Computed values

binary-encounter-Bethe (BEB) theory on Hartree-Fock orbitals with an ωB97M-V threshold run on gaseous AlMe2(dmp), name: (3-dimethylaminopropyl)dimethylaluminium (remark: this method missed its lab check) finished: peak electron-impact TICS = 24.2 Å²
binary-encounter-Bethe (BEB) theory on G0W0 levels//ωB97X-D3(BJ) run on gaseous PF3, name: phosphorus trifluoride (remark: this method missed its lab check) finished: peak electron-impact TICS = 6.01 Å²
binary-encounter-Bethe (BEB) theory on G0W0 levels//ωB97X-D3(BJ) run on gaseous InCl2(hfac), name: dichloro(hexafluoroacetylacetonato)indium (remark: this method missed its lab check) finished: peak electron-impact TICS = 27.2 Å²
binary-encounter-Bethe (BEB) theory on Hartree-Fock orbitals with an ωB97M-V threshold run on gaseous GeH2Et2, name: diethylgermane (remark: this method missed its lab check) finished: peak electron-impact TICS = 15.2 Å²
binary-encounter-Bethe (BEB) theory on G0W0 levels//ωB97X-D3(BJ) run on gaseous Nb(vinyl)F4, name: tetrafluoro(vinyl)niobium (remark: not checked against measurements) finished: peak electron-impact TICS = 13.5 Å², electron energy E_max at peak ionization cross section = 98 eV
binary-encounter-Bethe (BEB) theory on G0W0 levels//ωB97X-D3(BJ) run on gaseous PH2(OtBu), name: (tert-butoxy)phosphine (remark: this method missed its lab check) finished: peak electron-impact TICS = 17.4 Å²
binary-encounter-Bethe (BEB) theory on G0W0 levels//ωB97X-D3(BJ) run on gaseous RhCp(N2), name: (cyclopentadienyl)(dinitrogen)rhodium (remark: not checked against measurements; a ground state's spin is unsure) finished: peak electron-impact TICS = 23.0 Å², electron energy E_max at peak ionization cross section = 74 eV
binary-encounter-Bethe (BEB) theory on Hartree-Fock orbitals with an ωB97M-V threshold run on gaseous Cr(CO)4(PMe3), name: tetracarbonyl(trimethylphosphine)chromium (remark: not checked against measurements; its ionization threshold is unsure) finished: peak electron-impact TICS = 25.5 Å², electron energy E_max at peak ionization cross section = 87 eV
binary-encounter-Bethe (BEB) theory on Hartree-Fock orbitals with an ωB97M-V threshold run on gaseous InH2(PH3), name: dihydrido(phosphine)indium (remark: this method missed its lab check) finished: peak electron-impact TICS = 10.1 Å²
binary-encounter-Bethe (BEB) theory on Hartree-Fock orbitals with an ωB97M-V threshold run on gaseous InMe2(StBu), name: (tert-butanethiolato)dimethylindium (remark: this method missed its lab check) finished: peak electron-impact TICS = 24.4 Å²
binary-encounter-Bethe (BEB) theory on Hartree-Fock orbitals with an ωB97M-V threshold run on gaseous BMe3(PMe3), name: trimethyl(trimethylphosphine)boron (remark: this method missed its lab check) finished: peak electron-impact TICS = 23.3 Å²
binary-encounter-Bethe (BEB) theory on G0W0 levels//ωB97X-D3(BJ) run on gaseous Mo(PhEt)(CO)2, name: dicarbonyl(ethylbenzene)molybdenum (remark: not checked against measurements) finished: peak electron-impact TICS = 33.5 Å², electron energy E_max at peak ionization cross section = 74 eV
binary-encounter-Bethe (BEB) theory on G0W0 levels//ωB97X-D3(BJ) run on gaseous SeMe(vinyl), name: methyl(vinyl)selenium (remark: this method missed its lab check) finished: peak electron-impact TICS = 13.0 Å²
binary-encounter-Bethe (BEB) theory on G0W0 levels//ωB97X-D3(BJ) run on gaseous Ir(PF3), name: (trifluorophosphine)iridium (remark: not checked against measurements) finished: peak electron-impact TICS = 13.6 Å², electron energy E_max at peak ionization cross section = 84 eV
binary-encounter-Bethe (BEB) theory on Hartree-Fock orbitals with an ωB97M-V threshold run on gaseous SiH3(hfac), name: (hexafluoroacetylacetonato)silane (remark: this method missed its lab check) finished: peak electron-impact TICS = 18.2 Å²
binary-encounter-Bethe (BEB) theory on Hartree-Fock orbitals with an ωB97M-V threshold run on gaseous SeOCl, name: chlorooxoselenium (remark: this method missed its lab check) finished: peak electron-impact TICS = 7.65 Å²